At the GGA-PBEsol level, half-Heusler hafnium nickel tin shows a bulk modulus of 139 GPa.